First-principles data

| formula | symmetry | case | functional | result |
|---|---|---|---|---|
| sulvanite-type copper niobium sulfide | - | temperature: 300, bands: hse06, carriers: electrons, doping: 19 | perturbation theory (r2SCAN) | high-frequency dielectric constant used as input to AMSET 6.1 |
| cubic Cu₃NbPdTe₄ | P-43m, #215 | - | DFT (r2SCAN) | crystallographic density D_x 6.72 g/cm³; energy relative to the most stable decomposition products 125 meV per atom; atomisation energy per atom 3.71 eV/atom |
| orthorhombic Sn₂Zr | Fddd, #70 | - | DFT (r2SCAN) | volume 23 Å³ per atom |
| hexagonal Be₅Pd₂Y | P-6m2, #187 | - | DFT (PBEsol) | formation energy per atom -0.4 eV/atom |
| MgP2H4 | Pna21 | - | DFT (PBEsol) | crystallographic density D_x 1.09 g/cm³ |
| tetragonal InNaSnTe₄ | I-4, #82 | - | r2SCAN+rVV10 | volume 37 Å³ per atom |
| orthorhombic Ba₂Hg₂Zn | Immm, #71 | - | r2SCAN+rVV10, from the optical spectrum | Drude plasma energy ħω_p 3.65 eV |
| tetragonal BCsNa₂P₂ | I4/mmm, #139 | - | DD-RSH-CAM with spin-orbit coupling | offset of the lowest direct gap above the band gap calculated with DD-RSH-CAM 0.09 eV |
| trigonal AgCd₂LuSe₄ | P3m1, #156 | temperature: 300, bands: hse06, carriers: electrons, doping: 19 | AMSET (r2SCAN's bands fitted to HSE06's, with spin-orbit coupling) | AMSET electron mobility along the second-best axis at room temperature 198 cm² V⁻¹ s⁻¹; fraction of electron scattering due to polar phonons in the pure crystal at room temperature 97 %; polar optical phonon scattering rate of electrons in the pure crystal at room temperature 53.5 per ps; AMSET n-type conductivity at room temperature for n = 10¹⁹ cm⁻³ 503 S/cm; S (AMSET, n_e = 10¹⁹ cm⁻³, T = 300 K) -101 uV/K |
| trigonal thallium(I) phosphate | P-3, #147 | - | r2SCAN+rVV10 | magnetic moment per atom 0.0 Bohr magnetons per atom |
| orthorhombic BaPdS₂ | Cmcm, #63 | - | hybrid DFT (HSE06) | calculated E_gap 1.3 eV |
| hexagonal BaGeNi₂ | P6₃/mmc, #194 | - | phonons alone in r2SCAN, at 300 K | r2SCAN electron mean free path at room temperature 5.4 nm |